First-principles data

We ran r²SCAN+rVV10 on NaLiCa4Sb2O2 in P2/m, #10 and found that its magnetization M is 0.00 μB per atom.

We ran r²SCAN+rVV10 on Au2TeI6 in C2/c and found that its magnetization M is 0.00 μB per atom.

When Ba3Sr2Ge2N6 in C2/c, #15 is calculated with HSE, the magnetization M is 0.00 μB per atom.

We ran r²SCAN on SrPr3Te4 in Pm-3m, #221 (remark: 4f moments left out) and found that its magnetization M is 0.00 μB per atom.

When YWN3 in R3c, #161 is calculated with r²SCAN, the magnetization M is 0.00 μB per atom.

We ran r²SCAN on half-Heusler ZrPdGe and found that its magnetization M is 0.00 μB per atom.

We ran r²SCAN+rVV10 on Cu3In in Fm-3m and found that its magnetization M is 0.00 μB per atom.

When PtBeSi in Pnma, #62 is calculated with r²SCAN, the magnetization M is 0.00 μB per atom.

When W3Si2 in I4/mmm, #139 is calculated with r²SCAN, the magnetization M is 0.00 μB per atom.

We ran r²SCAN on MgAgAs-type LuPtSb and found that its magnetization M is 0.00 μB per atom.

When GaSeCl in P3m1, #156 is calculated with r²SCAN+rVV10, the magnetization M is 0.00 μB per atom.

When ScNbTe3 in R3m is calculated with GGA-PBEsol, the magnetization M is 0.00 μB per atom.